Simulation summary

[r2SCAN] α-In₂Se₃-type GaInS₃ QL, atomic order S-Ga-S-In-S (bottom first), reversed form (fourfold metal above) on the polar form's lattice, polar form being the one with its fourfold metal below (remark: not checked against measurements): vacuum-aligned VBM (upper-side vacuum) = -5.970 eV, energy of the conduction band bottom with the top-side vacuum level set to zero = -3.946 eV
[rev-vdW-DF2] a bilayer of HfSSe (Se-Hf-S from the bottom) on HfSe2 in AbC BaC stacking, sites lettered from the bottom, anions in capitals, strained to a common lattice (remark: not checked against measurements): vacuum-aligned VBM (upper-side vacuum) = -5.623 eV, energy of the conduction band bottom with the top-side vacuum level set to zero = -5.246 eV
[optB86b-vdW] van der Waals heterobilayer of ZnBr₂ (CdI₂ structure) on SnSe₂, antiparallel, in AbC AcB stacking, bottom-up stacking notation, uppercase anions, strained into a commensurate 1×1 cell (remark: not checked against measurements): vacuum-aligned VBM (upper-side vacuum) = -5.884 eV, energy of the conduction band bottom with the top-side vacuum level set to zero = -5.195 eV
[rev-vdW-DF2 with spin-orbit coupling] a bilayer of H-WSTe (S-W-Te from the bottom) in AbA BcB stacking, sites lettered from the bottom, anions in capitals (remark: not checked against measurements; rough, as the gap is nearly or fully closed): energy of the top of the valence band measured from the vacuum level on the upper side, at 0.03 of the distance from Γ to K = -3.362 eV, fraction of the VBM probability density in layer 1 from the bottom = 96 %, fraction of the VBM probability density in layer 2 from the bottom = 4 %, vacuum-aligned CBM at fractional position 0.56 along Γ→K (top-side vacuum reference) = -3.327 eV, layer 1 contribution to the CBM (layers counted from the bottom) = 4 %, layer 2 contribution to the CBM (layers counted from the bottom) = 96 %
[HSE06 on r²SCAN+rVV10 geometries] antiparallel bilayer of GaSe-type GaTe in AbbA BaaB stacking, stacking written from the bottom layer up, anion sites capitalized (remark: not checked against measurements): energy of the top of the valence band measured from the vacuum level on the upper side, at 0.12 of the distance from Γ to K = -5.344 eV, fraction of the VBM probability density in layer 1 from the bottom = 50 %, fraction of the VBM probability density in layer 2 from the bottom = 50 %, E_CBM(M) − E_vac (top side) = -3.760 eV, layer 1 contribution to the CBM (layers counted from the bottom) = 50 %, layer 2 contribution to the CBM (layers counted from the bottom) = 50 %
[LDA] Janus monolayer of SnS-type PbSnS₂ with the SnS half above and the PbS half below, geometry optimization started from a polar phase (remark: not checked against measurements): vacuum-aligned VBM (upper-side vacuum) = -4.770 eV, energy of the conduction band bottom with the top-side vacuum level set to zero = -3.525 eV
[optB86b-vdW] AbC BcA-stacked parallel MgI₂ bilayer, stacking written from the bottom layer up, anion sites capitalized (remark: not checked against measurements): vacuum-aligned VBM (upper-side vacuum) = -6.481 eV, energy of the conduction band bottom with the top-side vacuum level set to zero = -3.024 eV
[rev-vdW-DF2 with spin-orbit coupling] AbC BcA-stacked parallel CdBr₂ bilayer, stacking written from the bottom layer up, anion sites capitalized (remark: not checked against measurements): vacuum-aligned VBM at Γ (upper-side vacuum) = -7.152 eV, fraction of the VBM probability density in layer 1 from the bottom = 50 %, fraction of the VBM probability density in layer 2 from the bottom = 50 %, conduction band minimum at Γ relative to the top vacuum level = -4.400 eV, layer 1 contribution to the CBM (layers counted from the bottom) = 50 %, layer 2 contribution to the CBM (layers counted from the bottom) = 50 %
[LDA] Janus monolayer TaOBrI of NbOI₂ type with Br on top and I on the bottom, geometry optimization started from a polar phase (remark: not checked against measurements; it has no polar well): vacuum-aligned VBM (upper-side vacuum) = -5.620 eV, energy of the conduction band bottom with the top-side vacuum level set to zero = -4.786 eV
[optB86b-vdW] monolayer PtSSe on monolayer PtS₂, Se-Pt-S from the bottom, in AbC BcA stacking, bottom-up stacking notation, uppercase anions, strained into a commensurate 1×1 cell (remark: not checked against measurements): vacuum-aligned VBM (upper-side vacuum) = -6.405 eV, energy of the conduction band bottom with the top-side vacuum level set to zero = -5.379 eV
[rev-vdW-DF2] bilayer of GaSe-type GaInS2 (S-Ga-In-S from the bottom) on GaSe-type GaInS2 (S-In-Ga-S from the bottom) in AbbA CbbC stacking, stacking written from the bottom layer up, anion sites capitalized (remark: not checked against measurements): vacuum-aligned VBM (upper-side vacuum) = -6.422 eV, energy of the conduction band bottom with the top-side vacuum level set to zero = -5.030 eV
[HSE06 on r²SCAN+rVV10 geometries] AbA–BcB stacking of bilayer MoSSe with its S-Mo-Se sheets in S-to-S contact, with -2% biaxial strain applied, stacking notation starts at the bottom, capitals mark anions (remark: not checked against measurements): vacuum-aligned VBM at Γ (upper-side vacuum) = -5.238 eV, fraction of the VBM probability density in layer 1 from the bottom = 48 %, fraction of the VBM probability density in layer 2 from the bottom = 52 %, vacuum-aligned CBM at fractional position 0.53 along Γ→K (top-side vacuum reference) = -3.553 eV, layer 1 contribution to the CBM (layers counted from the bottom) = 60 %, layer 2 contribution to the CBM (layers counted from the bottom) = 40 %
[LDA] MgCl₂ on GaS (antiparallel heterobilayer, AbbA CbA stacking), bottom-up stacking notation, uppercase anions, strained into a commensurate 1×1 cell (remark: not checked against measurements): vacuum-aligned VBM (upper-side vacuum) = -6.238 eV, energy of the conduction band bottom with the top-side vacuum level set to zero = -3.868 eV
[rev-vdW-DF2 with spin-orbit coupling] a bilayer of MoSiGeN4 (N-Ge-N-Mo-N-Si-N from the bottom) on MoSi2N4 in AbBcBbA BcCaCcB stacking, sites lettered from the bottom, anions in capitals, strained to a common lattice (remark: not checked against measurements): vacuum-aligned VBM at Γ (upper-side vacuum) = -4.795 eV, fraction of the VBM probability density in layer 1 from the bottom = 98 %, fraction of the VBM probability density in layer 2 from the bottom = 2 %, E_CBM at K w.r.t. the vacuum above the top surface = -3.946 eV, layer 1 contribution to the CBM (layers counted from the bottom) = 0.00 %, layer 2 contribution to the CBM (layers counted from the bottom) = 100 %
[rev-vdW-DF2 with spin-orbit coupling] bilayer of GaSe-type GaInSe2 (Se-Ga-In-Se from the bottom) on SnSe2 in AbC AbbA stacking, bottom-up stacking notation, uppercase anions, strained into a commensurate 1×1 cell (remark: not checked against measurements): energy of the top of the valence band measured from the vacuum level on the upper side, at 0.21 of the distance from Γ to K = -6.015 eV, fraction of the VBM probability density in layer 1 from the bottom = 24 %, fraction of the VBM probability density in layer 2 from the bottom = 76 %, E_CBM(M) − E_vac (top side) = -5.583 eV, layer 1 contribution to the CBM (layers counted from the bottom) = 94 %, layer 2 contribution to the CBM (layers counted from the bottom) = 6 %
[HSE06 on r²SCAN+rVV10 geometries] a parallel bilayer of WGe2N4 in AbBcBbA BcCaCcB stacking, sites lettered from the bottom, anions in capitals (remark: not checked against measurements): vacuum-aligned VBM at Γ (upper-side vacuum) = -5.420 eV, fraction of the VBM probability density in layer 1 from the bottom = 79 %, fraction of the VBM probability density in layer 2 from the bottom = 21 %, E_CBM at K w.r.t. the vacuum above the top surface = -3.836 eV, layer 1 contribution to the CBM (layers counted from the bottom) = 0.00 %, layer 2 contribution to the CBM (layers counted from the bottom) = 100 %